First-principles data

HSE06 predicts that Se_S defect in a free-standing 1T-HfS2 monolayer (remark: not checked against measurements) has a formation energy when neutral (from solid Se and α-S) of 0.34 eV.
r2SCAN+rVV10 gives the reaction Si-O + H2 → Si-H + H-O of one molecule with one Si-O bond in OSG (SiCOH) with one methyl group per three Si atoms (modeled as Si30C10O55H30) (one bond chosen as representative, 1.6 Å long, coordination 4 O at the attacked Si and 2 Si at the leaving O, angle at that O 164°) (remark: not checked against measurements; the glass is a bond-switching model) an energy of the molecule beside the bond before it reacts (relative to the free gas and the empty glass) of -0.06 eV.
r2SCAN+rVV10 predicts that OH group replacing one S atom in a suspended 1T-PtS2 monolayer (remark: a lower bound, as the guest's own compounds aren't counted; not checked against measurements) has a formation energy when neutral (Pt-rich, with O from O2 gas and H from H2 gas) of -1.10 eV and a formation energy when neutral (S-rich, with O from O2 gas and H from H2 gas) of -0.54 eV.
TASK on r2SCAN geometries predicts that 4H-SiC (P63mc) with As on 2.78% of the C sites (1.3×10²¹ cm⁻³) (periodic array of neutral dopants, site beside 4 Si (hexagonal), at the undoped r2SCAN lattice, site symmetry 3m, no spin-orbit coupling) (remark: the same calculation in HSE06 missed its lab check; another form is close in energy, and other methods may prefer it) has a calculated change in the band gap (undoped host with as many electrons in jellium) of -0.035 eV, an optical effective mass (undoped host with as many electrons in jellium) of 0.427 m_e and a unscreened plasma energy (undoped host with as many electrons in jellium) of 2.08 eV.
rev-vdW-DF2 gives an ordered monolayer of the phosphonic acid C8H19O3P (R-PO(OH)2 → RPO3H* + H*, R = octyl, H* on a surface anion) on bare wurtzite ZnO(10-10) (remark: not checked against measurements; a small difference, which magnifies errors; at one density or more, a proton has passed between the heads, so the equation gives their average form) a reaction energy per added molecule (on going from 2.98 to 3.98 per nm², negative if favourable) of -2.5 eV.
transition-state theory on HSE06-D3(BJ)//r2SCAN+rVV10 predicts that the reaction O-H* + MoCl5 → O-MoCl4* + HCl at a full inhibitor layer of (tert-butyl)(dimethylamino)dimethylsilane (bound by SiMe2(tBu)(NMe2) + H* → SiC6H15* + C2H7N; 2.1 per nm²), less one molecule per cell, on amorphous SiO2 with 4.1 OH per nm² (1.45 nm² cell, gas at 10 Pa) (remark: not checked against measurements; one patch of a glass that a learned potential made; the slab has a lower form; with estimated vibrations) has a log10 of the net rate per site in s⁻¹, ignoring competing reactions (250 °C) of -1.0, a log10 of the net rate per site in s⁻¹, ignoring competing reactions (400 °C) of -1.0 and a log10 of the net rate per site in s⁻¹, ignoring competing reactions (550 °C) of -0.9.
r²SCAN gives 3C-SiC (F-43m) with Te on 6.25% of the Si sites (3.0×10²¹ cm⁻³) (periodic array of neutral dopants, at the undoped r2SCAN lattice, no spin-orbit coupling) (remark: not checked against measurements) a number of free electrons per dopant of 2.
rev-vdW-DF2//r2SCAN+rVV10 gives the reaction MoCl5 → MoCl4* + Cl* at a full inhibitor layer of acetylacetone (enol) (bound by Hacac → C5H7O2* + ½ H2; 3.4 per nm²) on pristine TiN(100) (supercell area of 1.78 nm²) (remark: not checked against measurements; a product has no bond to the surface, and might desorb) a reaction energy (from the separated reactants to the adsorbed products) of -1.46 eV.
r2SCAN with semicore states gives an In atom (bonded to 4 O at 1.99 to 2.14 Å) in amorphous InGaZnO4 of low density (4.75 g/cm³) (defect-free, quenched sample 7) (remark: such values missed their lab check, which had only other elements; a learned potential made the glass) a quadrupole coupling C_Q of ¹¹⁵In of -389 MHz.
CCSD(T)//ωB97X-D3(BJ) predicts that F⁻ formation from gas-phase NbF by electron attachment with loss of atomic Nb (remark: not checked against measurements) has a thermochemical threshold energy at 0 K of 2.56 eV.
r²SCAN predicts that Pt transport along the Σ9 (221) symmetric [1-10]-tilt grain boundary in face-centered cubic Cu (remark: this method missed its lab check; may depend on the cell's width) has a migration barrier of the Pt interstitial or interstitialcy (along [11-4]) of 0.97 eV.
r²SCAN predicts that an O atom (bonded to 3 In at 2.01 to 2.19 Å) in amorphous In-Ga-Zn-O (In:Ga:Zn = 2:1:1) (quenched structure 7, no defects) (remark: such values missed their lab check; a learned potential made the glass) has a quadrupole coupling C_Q of ¹⁷O of 5.27 MHz and a field-gradient asymmetry η of 0.77.
scalar-relativistic ωB97M-V gives an isolated neutral B–Tl atom pair (lowest electronic state found, relative to the separated-atom limit) (remark: not checked against measurements; lacks spin-orbit coupling, which matters here) an interaction energy (1.4 Å apart) of 8.843 eV, an interaction energy (1.5 Å apart) of 5.230 eV, an interaction energy (1.6 Å apart) of 2.805 eV, an interaction energy (1.8 Å apart) of 0.139 eV and an interaction energy (2 Å apart) of -0.931 eV.
r2SCAN with semicore states predicts that an O atom (bonded to 2 In and 1 Zn at 1.94 to 2.16 Å) in amorphous In-Ga-Zn-O (In:Ga:Zn = 4:2:3) (quenched structure 1, no defects) (remark: such values missed their lab check; a learned potential made the glass; the sign means little, as η is near 1) has a quadrupole coupling C_Q of ¹⁷O of 3.00 MHz.
r2SCAN+rVV10 gives a single NbOBr2 sheet adopting the NbOI2 crystal structure (at +4% strain along the halogen-bridged axis with the other axis held, relaxed from a polar start) (remark: not checked against measurements) a shortest Nb-O distance (Nb with 6 neighbors) of 1.83 Å, a longest Nb-O distance (Nb with 6 neighbors) of 2.04 Å, a shortest Nb-Br distance (Nb with 6 neighbors) of 2.59 Å and a longest Nb-Br distance (Nb with 6 neighbors) of 2.71 Å.
binary-encounter-Bethe (BEB) theory on Hartree-Fock orbitals with an ωB97M-V threshold predicts that gaseous InBr3(C2H4) (name: tribromo(ethylene)indium) (remark: not checked against measurements) has a total electron-impact ionization cross section at 12 eV of 1.16 Å², a total electron-impact ionization cross section at 15 eV of 4.38 Å², a total electron-impact ionization cross section at 20 eV of 9.33 Å², a total electron-impact ionization cross section at 30 eV of 15.4 Å², a total electron-impact ionization cross section at 50 eV of 19.9 Å² and a total electron-impact ionization cross section at 70 eV of 20.5 Å².
CCSD(T)//ωB97X-D3(BJ) predicts that the gas-phase electron-impact dissociative ionization MgCl(NCO) + e⁻ → NCO⁺ + MgCl + 2e⁻ (remark: not checked against measurements) has a thermochemical threshold energy at 0 K of 16.47 eV.
ωB97M-V without VV10//ωB97X-D3(BJ) predicts that gaseous ZnEt(iPr) (name: ethyl(isopropyl)zinc) has a dipole moment of 0.30 D.
HSE06 predicts that cubic perovskite SrNbO3 (space group Pm-3m) (r2SCAN structure) has a product ρλ of resistivity and mean free path (constant mean free path) of 14.8 ×10⁻¹⁶ Ω m².
ωB97M-V/SMD//B3LYP-D4 with no outer waters and a literature proton hydration energy predicts that the aqueous equilibrium [HfCl(OH)(H2O)6]²⁺ ⇌ [HfCl(OH)2(H2O)4]⁺ + H2O + H⁺ (remark: this method missed its lab check; the method's mean absolute error on like measurements is 4.1 log units) has a pKa at 25 °C of -3.3 and a standard Gibbs energy of reaction at 25 °C of -19.1 kJ/mol.
transition-state theory on optB88-vdW//r2SCAN+rVV10 gives the reaction HfCl4 → HfCl3* + Cl* at a full inhibitor layer of iodoethane (bound by EtI → C2H4* + I* + ½ H2; 2.5 per nm²), less one molecule per cell, on Ru (0001), bare (cell footprint 1.57 nm², gas pressure set to 10 Pa) (remark: not checked against measurements; from a constrained structure, not a true saddle; the product can fall back, so it assumes a further step that takes 1 s; with estimated vibrations) a log10 of the net rate per site in s⁻¹, ignoring competing reactions (150 °C) of -1.4, a log10 of the net rate per site in s⁻¹, ignoring competing reactions (250 °C) of -1.1 and a log10 of the net rate per site in s⁻¹, ignoring competing reactions (350 °C) of -0.8.
rev-vdW-DF2 gives interstitial C at the coincidence interface of B20 CoSi(001) with two sheets of graphene (interfacial area of 0.77 nm² per solute, 4:15 surface-cell matching, rotated 15°, strains of 0.8% and -3% applied to the graphene) (remark: the same calculation in r2SCAN missed its lab check; an idealized interface, with no sites tried inside the graphene; the interface was relaxed in a higher electronic state) a Rice-Wang change in the work of separation per solute atom (negative if embrittling) (solute on the CoSi fracture surface) of 0.02 eV.
HISS gives oxygen interstitial (O_i) in a-In-Ga-Zn-O with In:Ga:Zn = 5:1:6 (at a site where it rests at charge 0 as a peroxide ion, with O bonded to In at 2.17 Å, Zn at 2.21 Å, In at 2.55 Å, and O bonded to In at 2.13 Å, In at 2.38 Å, In at 2.41 Å) (remark: a learned potential made the glass; not checked against measurements, and a related check on crystals missed; a single hole may be bound too weakly; one site in one model) an effective correlation energy U of -1.12 eV.
binary-encounter-Bethe (BEB) theory on Hartree-Fock orbitals with an ωB97M-V threshold gives gaseous Zr(MeCp)2 (name: bis(methylcyclopentadienyl)zirconium) (remark: not checked against measurements; Hartree-Fock's electronic state may differ from DFT's) a peak total electron-impact ionization cross section of 32.9 Å² and an electron energy at the peak of the ionization cross section of 70 eV.
ωB97M-V/C-PCM//B3LYP-D4 gives the aqueous cleavage of the Si-O bond of Si(OH)2F-OSi(OH)3 (a cluster model of SiO2) by F⁻ with NH4⁺ (3 further explicit waters, etchant at 1 mol/L, its parts already together, associative path) (remark: this method missed its lab check) a Gibbs energy of the reactant complex relative to the separated reactants (25 °C) of -7.3 kJ/mol, a Gibbs energy of the first transition state relative to the separated reactants (Si-F forms, 25 °C) of 16.0 kJ/mol, a Gibbs energy of the intermediate relative to the separated reactants (adduct, 25 °C) of -6.5 kJ/mol, a Gibbs energy of the second transition state relative to the separated reactants (Si-O breaks, 25 °C) of 45.8 kJ/mol and a Gibbs energy of the product complex relative to the separated reactants (25 °C) of 10.9 kJ/mol.
r2SCAN+rVV10 gives the band of the antisymmetric Si-H stretch of SiH2 bonded to C and Si (one mode per cell) at the reacting site after the step SiH3CH3(g) → SiH2CH3* + H* (at an adatom and the nearest rest atom (bare Si and bare Si)) on clean Si(111)-2×2 with adatoms (simulation cell of 1.5 nm²) (remark: not checked against measurements; this method's intensities are noisy on Si and Ge, and weak ones by twofold or more; the product may have lower forms) an infrared intensity (per cell, field normal to the surface) of 0.7 km/mol.
HSE06-D3(BJ)//r2SCAN+rVV10 gives the reaction N-H* + Ru(tmm)(CO)3 → N-Ru(CO)3(tmm·H)* (Ru(tmm)(CO)3 = tricarbonyl(trimethylenemethane)ruthenium) at a full inhibitor layer of benzoic acid (bound by PhCOOH + NH2* → C7H5O2* + NH3; 4.3 per nm²), less one molecule per cell, on amorphous Si3N4 surface with 4.3 NH2 nm⁻² and 4.3 NH nm⁻² (supercell area of 1.16 nm²) (remark: not checked against measurements; from a constrained structure, not a true saddle; its edge-sharing tetrahedra may be unusually reactive; one patch of a glass that a learned potential made; the slab has a lower form; the true top may be higher) a transition-state energy (relative to the separated reactants) of 2.43 eV, an activation barrier (from the adsorbed state) of 3.04 eV and a shift of the transition-state energy by the inhibitor (inhibited less uninhibited surface, each at its best site) of 2.08 eV.
r²SCAN predicts that an In atom (bonded to 7 O; 3.27 Å from the defect) at interstitial H (charge -1; as a hydroxyl; nearest metals Zn at 2.6 Å, In at 2.7 Å, In at 2.8 Å, In at 3.0 Å and Ga at 3.2 Å) in amorphous In-Ga-Zn-O (In:Ga:Zn = 2:2:1) (remark: not checked against measurements; a learned potential made the glass; metals trap two of the electrons, and in HSE06 such forms are almost never as stable as charge +1; includes a lasting rearrangement of the glass; without the cell's charged background, about 0.2 eV higher per unit of positive charge; with the core hole its sign may differ) has an initial-state In 1s binding-energy shift (relative to its element's mean in the defect-free film) of -0.06 eV and an initial-state In 1s binding-energy shift (relative to the same atom without the defect) of 0.05 eV.
ωB97M-V//PBE0-D3(BJ) predicts that the gas-phase reaction Nb(OiPr)5 → Nb(OH)(OiPr)4 + propene (remark: not checked against measurements) has an activation enthalpy at 298 K (one step) of 222.3 kJ/mol, a Gibbs energy of activation at 298 K and 1 bar (one step) of 223 kJ/mol, a Gibbs energy of activation at 500 K and 1 bar (one step) of 224 kJ/mol and a Gibbs energy of activation at 700 K and 1 bar (one step) of 224 kJ/mol.
r²SCAN predicts that an O atom (bonded to 2 In, 1 Ga and 1 Zn; 2.82 Å from the defect) at an O vacancy holding one H (charge +1; as H on metal; the missing O was bonded to 1 In, 2 Ga and 1 Zn; nearest metals Ga at 1.8 Å, In at 2.0 Å, Ga at 2.5 Å, Zn at 2.6 Å and Ga at 3.7 Å) in amorphous In-Ga-Zn-O (In:Ga:Zn = 1:2:1) (remark: such values missed their lab check; a learned potential made the glass; the sign means little, as η is near 1) has a quadrupole coupling C_Q of ¹⁷O of 3.68 MHz and a field-gradient asymmetry η of 0.93.
CCSD(T)//ωB97X-D3(BJ) predicts that the gas-phase ion-pair formation e⁻ + SnH2(OMe2) → SnH2⁻ + Me2O⁺ + e⁻ (remark: not checked against measurements) has a thermochemical threshold energy at 0 K of 9.41 eV.
HSE06 predicts that an O vacancy near the interface of nitrided SiO2 on the polar faces of 4H-SiC (1.5 Å into the amorphous SiO2 from interface 2, the C face, (000-1), of 4H-SiC against nitrided SiO2, at a site bonded to 2 Si) (remark: one site in one model; shallow levels aren't counted) has a stable charge with the Fermi level at the VBM of 4H-SiC of 2 e and a stable charge with the Fermi level at the CBM of 4H-SiC of 0.00 e.